First-principles data

r2SCAN, from the optical spectrum predicts that Hf₂Sn in P6₃/mmc has a Drude plasma energy ħω_p of 2.63 eV.

r2SCAN, from the optical spectrum gives L10 MnAl a Drude plasma energy ħω_p of 4.12 eV.

r2SCAN, from the optical spectrum predicts that Y₅Zn₂Sb in I4/mcm has a Drude plasma energy ħω_p of 1.80 eV.

r2SCAN, from the optical spectrum gives La₃Cu₂Ge₄ in P-62m a Drude plasma energy ħω_p of 2.43 eV.

r2SCAN+rVV10, from the optical spectrum gives LiSr3In in Cmcm a Drude plasma energy ħω_p of 2.39 eV.

PBEsol, from the optical spectrum gives Sc2Sn5 in Pmmn (wavelength: 633, thickness: 10) a Drude plasma energy ħω_p of 4.34 eV.

r2SCAN, from the optical spectrum predicts that Y2NiB10 in Pbam has a Drude plasma energy ħω_p of 3.25 eV.

r2SCAN, from the optical spectrum gives Ho₃SnTe₂ in Immm a Drude plasma energy ħω_p of 3.90 eV.